Computed values

According to r2SCAN meta-GGA, a neutral K interstitial in K5Cl4I in C2/m (30-atom cell) (remark: doubtful: the moment doesn't fit the electron count, so bands are partly filled on this k-mesh) has a net spin moment of the cell of 0.557 μB and a largest spin moment on one atom of 0.012 μB.
At the DFT (PBEsol) level, the (010) face of monoclinic RhCuAl₂ in C2/m (8.6 Å thick) shows a calculated band gap of 0.00 eV.
At the r²SCAN+rVV10 level, a selenium-on-chlorine substitution in rhombohedral ordered KO₃Br₀.₅Cl₀.₅ in R3m (1/4 substitution) shows a calculated widest gap near the Fermi level of 3.214 eV and a calculated gap between filled and empty levels of 0.557 eV.
According to DFT-LDA, a sheet of α-PbO in P4/nmm (3 layers) has an electron affinity of 3.15 eV.
At the DFT (PBEsol) level, monoclinic Al₂B₂PN₃ in Pm (remark: doubtful) shows a density of states within about 0.4 eV of the Fermi level of 0.152 states/eV per atom.
According to DFT (PBE), the (100) face of orthorhombic TiWO₅ in Pmn2₁ (5.7 Å thick) has a surface energy of 0.58 J/m2.
At the PET-OMat-S (machine-learned potential) level, the (001) face of scheelite-type PbWO₄ in I4₁/a (8.9 Å thick) shows a surface energy of 0.25 J/m2.
According to r²SCAN+SOC, monoclinic TiW₂ in C2/m has a calculated band gap of 0.00 eV.
At the HSE06@PBE level, the (10-11) surface of SrCd2As2 in P-3m1 (6.8 Å film) shows an electron affinity of 2.85 eV.
At the DFT (PBE) level, the (110) surface of B2 MgAu in Pm-3m (9.3 Å film) shows a surface energy of 0.81 J/m2.
At the DFT (PBEsol) level, the (100) face of monoclinic Cr₃Fe₄ in C2/m (4.1 Å thick) (remark: doubtful) shows a work function of 3.52 eV.
According to HSE06 hybrid DFT, Y2TaNbO8 in P2 has a calculated band gap of 5.06 eV.
According to vdW-DF, a sheet of CrCl3 in C2/m (1 layer) has a hole mass (harmonic mean over directions) of 2.914 m_e and a largest spin moment on one atom of 3.015 μB.
At the HSE06@PBE level, GaBP2 in P-4m2 shows a calculated smallest direct gap of 1.088 eV.
According to PBE0@PBE, the (100) face of tetragonal K₂Zn₆O₇ in P4₂/mnm (10.8 Å thick) has a calculated band gap of 3.51 eV.
According to PET-OMat-S (machine-learned potential), rhombohedral Mg₂NiZnSn₂ in R3m has a volume of 20.6 Å³/atom.